Within r2SCAN+rVV10, bis(ethylcyclopentadienyl)ruthenium adsorbed on a full inhibitor layer of butanethiol (bound by BuSH → C4H9S* + ½ H2; 5.7 per nm²) on Ru(0001) with O adatoms occupying 25% of the hcp hollow sites in a (2×2) array (lateral cell area: 1.76 nm²) (remark: not checked against measurements) is found to have a molecular adsorption energy (negative if bound) of -0.55 eV. Trimethylgallium adsorbed on a full inhibitor layer of (dimethylamino)trimethylsilane (bound by SiMe3(NMe2) + H* → SiC3H9* + C2H7N; 2.5 per nm²) on amorphous HfO2 with 6.7 OH per nm² (1.19 nm² cell) was studied in optB88-vdW//r2SCAN+rVV10 (remark: not checked against measurements; one patch of a glass that a learned potential made), where its molecular adsorption energy (negative if bound) equals -0.70 eV. Within optB88-vdW//r2SCAN+rVV10, H2 adsorbed on amorphous MoO3 with 4.1 OH/nm² (native-oxide model for Mo) after O-H* + MoO2Br2 → O-MoO2Br* + HBr (lateral cell area: 1.46 nm²) (remark: not checked against measurements; one patch of a glass that a learned potential made; the precursor's own reaction is doubtful) is found to have a molecular adsorption energy (negative if bound) of -0.10 eV. Within HSE06-D3(BJ)//r2SCAN+rVV10, H2O adsorbed on a full inhibitor layer of trimethoxy(propyl)silane (bound by Si(nPr)(OMe)3 + H* → SiC5H13O2* + CH4O; 2.0 per nm²) on a-WO3 with 4.1 OH/nm² (W native oxide model) (lateral cell area: 1.46 nm²) (remark: r2SCAN+rVV10 missed its lab check on layers' densities and losses; one patch of a glass that a learned potential made) is found to have a molecular adsorption energy (negative if bound) of -0.30 eV. Mo(CO)6 adsorbed on a full inhibitor layer of 1,2,4-triazole (bound by triazole → C2H2N3* + ½ H2; 5.6 per nm²), less one molecule per cell, on clean (100) surface of TiN (lateral cell area: 1.78 nm²) was studied in r2SCAN+rVV10 (remark: not checked against measurements), where its molecular adsorption energy (negative if bound) equals -0.95 eV. Within r2SCAN+rVV10, tetrakis(dimethylamido)hafnium adsorbed on a full inhibitor layer of aniline (bound by aniline → C6H6N* + ½ H2; 3.7 per nm²), less one molecule per cell, on clean copper (110) surface (lateral cell area: 1.08 nm²) (remark: not checked against measurements) is found to have a molecular adsorption energy (negative if bound) of -1.68 eV. MoF6 adsorbed on a full inhibitor layer of butylphosphonic acid (bound by BuPO3H2 → PC4H10O3* + ½ H2; 5.4 per nm²), less one molecule per cell, on clean tungsten (110) surface (lateral cell area: 1.48 nm²) was studied in rev-vdW-DF2//r2SCAN+rVV10 (remark: not checked against measurements; the reference layer relaxed to a lower form), where its molecular adsorption energy (negative if bound) equals -2.75 eV. Within HSE06-D3(BJ)//r2SCAN+rVV10, MoOCl4 adsorbed on Si0.5Ge0.5(100) whose mixed Si-Ge dimers bear OH on Si and H on Ge, on alternating sides of the row (lateral cell area: 1.22 nm²) (remark: not checked against measurements; an electron probably moves on adsorption; one random arrangement of the alloy) is found to have a molecular adsorption energy (negative if bound) of -1.96 eV. Within rev-vdW-DF2//r2SCAN+rVV10, H2 adsorbed on hydroxylated monoclinic ZrO2(-111), with 4.5 bridging OH per nm², carrying the product of O-H* + MoO2Br2 → O-MoO2Br* + HBr (lateral cell area: 1.33 nm²) (remark: not checked against measurements) is found to have a molecular adsorption energy (negative if bound) of -0.15 eV. Within rev-vdW-DF2//r2SCAN+rVV10, bis(ethylcyclopentadienyl)ruthenium adsorbed on a full inhibitor layer of aniline (bound by aniline → C6H6N* + H*; 1.4 per nm²) on dried amorphous SiO2, with strained, exposed Si and 1.4 free OH per nm² (1.45 nm² cell) (remark: not checked against measurements; one patch of a glass that a learned potential made; the slab has a lower form) is found to have a molecular adsorption energy (negative if bound) of -0.85 eV. HfCl4 adsorbed on a full inhibitor layer of (dimethylamino)trimethylsilane (bound by SiMe3(NMe2) → SiC5H14N* + ½ H2; 1.9 per nm²) on clean c-TaN(100), distorted (lateral cell area: 1.54 nm²) was studied in rev-vdW-DF2//r2SCAN+rVV10 (remark: not checked against measurements; its electronic state is in doubt; the ideal slab's distortion is peculiar to this cell), where its molecular adsorption energy (negative if bound) equals -2.21 eV. Within rev-vdW-DF2//r2SCAN+rVV10, H2 adsorbed on β-Si3N4(0001) with 6.0 OH and 6.0 NH per nm², carrying the product of O-H* + Mo(NtBu)2(NMe2)2 → O-Mo(NtBu)2(NMe2)* + HNMe2 (lateral cell area: 1.50 nm²) (remark: not checked against measurements; the precursor's own reaction is doubtful; the slab has a lower form) is found to have a molecular adsorption energy (negative if bound) of -0.11 eV. Within HSE06-D3(BJ)//r2SCAN+rVV10, tetraisopropoxohafnium adsorbed on Si(100)-(2×1), with one H on each dimer atom (2.36 nm² cell) (remark: not checked against measurements) is found to have a molecular adsorption energy (negative if bound) of -0.94 eV. H2 adsorbed on Cu2O(100) with 5.6 bridging OH per nm² (a model of copper's native oxide), carrying the product of O-H* + Mo(NMe2)4 → O-Mo(NMe2)3* + HNMe2 (1.43 nm² cell) was studied in rev-vdW-DF2//r2SCAN+rVV10 (remark: not checked against measurements), where its molecular adsorption energy (negative if bound) equals -0.02 eV. MoCl5 adsorbed on a full inhibitor layer of bis(dimethylamino)dimethylsilane (bound by SiMe2(NMe2)2 → SiC4H12N* + C2H6N*; 1.3 per nm²), less one molecule per cell, on pristine C54-TiSi2(001) (lateral cell area: 1.57 nm²) was studied in rev-vdW-DF2//r2SCAN+rVV10 (remark: not checked against measurements; its electronic state is in doubt; the slab has a lower form), where its molecular adsorption energy (negative if bound) equals -7.31 eV. Within RPBE//r2SCAN+rVV10, MoF6 adsorbed on 0.50 ML O/Mo(110) in the (2×1) phase (3-fold hollow sites) (lateral cell area: 1.12 nm²) (remark: not checked against measurements; includes a rearrangement of the surface) is found to have a molecular adsorption energy (negative if bound) of -0.33 eV. HfCl4 adsorbed on a full inhibitor layer of butanethiol (bound by BuSH + OH* → C4H9S* + H2O; 5.5 per nm²), less one molecule per cell, on hydroxylated (0001) surface of wurtzite ZnO with 5.6 bridging OH groups per nm² (lateral cell area: 1.44 nm²) was studied in ωB97M-V//r2SCAN+rVV10 (remark: not checked against measurements; includes a rearrangement of the surface; the polar slab has an unscreened field), where its molecular adsorption energy (negative if bound) equals -1.05 eV. GaCl3 adsorbed on a full inhibitor layer of aniline (bound by aniline + OH* → C6H6N* + H2O; 4.5 per nm²) on amorphous Al2O3 with 7.2 OH per nm² (1.11 nm² cell) was studied in rev-vdW-DF2//r2SCAN+rVV10 (remark: not checked against measurements; one patch of a glass that a learned potential made; the slab has a lower form), where its molecular adsorption energy (negative if bound) equals -0.49 eV. Tetrakis(dimethylamido)hafnium adsorbed on a full inhibitor layer of acetic acid (bound by AcOH → C2H3O2* + ½ H2; 7.2 per nm²), less one molecule per cell, on clean platinum (111) surface (lateral cell area: 1.67 nm²) was studied in rev-vdW-DF2//r2SCAN+rVV10 (remark: not checked against measurements; the inhibitors move aside, over an unknown barrier), where its molecular adsorption energy (negative if bound) equals -1.12 eV. HfCl4 adsorbed on Ge(100)-(2×1):H with one H per dimer atom (lateral cell area: 1.28 nm²) was studied in HSE06-D3(BJ)//r2SCAN+rVV10 (remark: not checked against measurements), where its molecular adsorption energy (negative if bound) equals -0.79 eV.